Calculated properties

GaAlO3 (space group Cm), +2% (001) biaxial strain, out-of-plane dimension fixed / DFT (PBEsol) / mean distance to the nearest neighbour 1.844 Å / shortest distance from Ga to its first shell of neighbours 1.832 Å / longest distance from Ga to its first shell of neighbours 2.118 Å